PbSi$_{2}$Ge$_{3}$ [P3m1] by PET-OMAD-S (machine-learned potential) -> shear modulus (Hill average) 26.47 GPa, Young's modulus (Hill average) 69.06 GPa, elastic constant C11 94.45 GPa, elastic constant C12 42.46 GPa, elastic constant C13 34.97 GPa, elastic constant C33 116.9 GPa
CdZnSn$_{2}$As$_{4}$ [I-4], under an applied pressure of 4.5 GPa by GGA-PBEsol (remark: without LO-TO splitting) -> highest zone-center phonon 255 cm-1
Cs$_{2}$TlInCl$_{4}$ [P2/m] by LDA -> formation energy -1.5 eV/atom
Sn$_{2}$PbC [I-42d] by HSE -> formation energy 0.7 eV/atom
RbCa2Cl5 [Immm], at 6 GPa by ωB97X -> calculated band gap 11.3 eV
Y$_{3}$PdAl$_{3}$Ge$_{2}$ [P-62m] by GGA-PBEsol -> lowest optical phonon at the zone centre (negative if imaginary) 105.9 cm⁻¹, resistivity from phonons at 300 K (in the basal plane) 46.22 μΩ cm, resistivity from phonons at 300 K (along c) 64.28 μΩ cm, electron-phonon coupling constant λ 0.427, electrons' mean free path at 300 K 5.645 nm
LuSc2S4 [C2/m] by r2SCAN+SOC -> formation energy -2.3 eV/atom
Ga$_{5}$P$_{2}$As$_{2}$Sb [Imm2] by r2SCAN0+SOC -> calculated band gap 2.1 eV
L21 CrCo$_{2}$Al, (001) plane strained biaxially by +2%, remaining dimensions unchanged by PET-OMat-S (machine-learned potential) -> lowest optical phonon at the zone centre (negative if imaginary) 208.4 cm⁻¹
TiW [Cmmm] by GGA-PBEsol -> resistivity at 300 K 19 μΩ cm
SrAl2S2Se2 [Cccm] by SG4 -> volume 24 Å³/atom
Sr$_{4}$As$_{2}$BrI [R-3m] by r²SCAN -> density 4.231 g/cm³, mean distance to the nearest neighbour 3.175 Å, lattice constant a 4.584 Å, lattice constant c 45.75 Å, mean distance from the As site to its 6 nearest neighbours 3.075 Å